Calculated properties

r2SCAN predicts that a monoclinic MoInO4(001) slab (space group P21/c) (3.6 Å slab) (remark: doubtful: it includes the strain energy of another functional's geometry) has a γ_surf of 0.8 J/m^2.
PBEsol predicts that hexagonal Sc2Mn3Ge (space group P63/mmc) has a formation energy of -0.4 eV atom⁻¹.
PET-MAD-S 1.6 (machine-learned potential) gives tetragonal Ta2MoGa (space group P4/mmm) an elastic stiffness coefficient c44 of 61.59 GPa, a Poisson's ratio (Hill) of 0.327, an isotropic aggregate V_P of 4.358 km s⁻¹, a polycrystalline transverse sound velocity of 2.210 km s⁻¹ and a Debye characteristic temperature from elastic data of 289.9 K.
mBEEF predicts that the neutral Sn vacancy (V(Sn)) in tetragonal TiMoSn (space group I4/mmm) (supercell of 30 atoms) has a N(E) within ~0.4 eV of E_F of 0.804 states/eV per atom.
MACE-MPA-0 (machine-learned potential) gives a neutral In-on-Y antisite defect (In(Y)) in tetragonal Y2Cu3InGa4 (space group P-4m2) (30-atom simulation cell, with respect to the elemental phases) a ΔE_f of 2.8 eV.
PBEsol predicts that a tetragonal RhCoNiAl3(110) slab (space group P4mm) (6.2 Å slab) has a γ_surf of 2.0 J/m^2.
AM05 gives hexagonal AgIn3 (space group P-6m2) (remark: doubtful: it includes the strain energy of another functional's geometry) a formation energy of 0.0 eV atom⁻¹.
PBEsol predicts that a (010) thin film of Ag3O4 (trisilver tetroxide) (ca. 9 Å thick, outermost oxygen exchanged for carbon) has a N(E) within ~0.2 eV of E_F of 0.398 states/eV per atom.
r2SCAN+rVV10 predicts that CrSeBr (space group Pmmn) (remark: doubtful) has an effective mass of electrons of 0.72 m_e.
PBEsol+D3(BJ) predicts that the (11-20) surface of In3GaPAs3 (space group P3m1) (4.2 Å film) has an ionization potential (IP) of 5.4 eV.
PBEsol gives a tetragonal V3CoNi2(110) slab (space group P4/mmm) (3.5 Å slab) a work function of 4.4 eV.
PBEsol gives the (100) surface of WPt2Ni (space group I4/mmm) (5.7 Å film) a γ_surf of 3.0 J/m^2.
PBEsol predicts that the neutral Pt vacancy (V(Pt)) in monoclinic La8RuIrPt2 (space group P2/m) (supercell of 24 atoms) has a N(E) within ~0.4 eV of E_F of 1.154 states/eV per atom.
r2SCAN predicts that a monoclinic Sr5AgO6(010) slab (space group C2/m) (10.5 Å slab) has a N(E) within ~0.2 eV of E_F of 0.396 states/eV per atom.
r2SCAN gives tetragonal BaSr3Ca2Tc2O12 (space group P-4) a calculated E_gap of 0.0 eV.
mBEEF gives Sb substituting for Ge (site 3 of 5) in Sn6Ge5Si5 (space group P3m1) (1 in 15) a calculated occupied-unoccupied gap of 0.000 eV.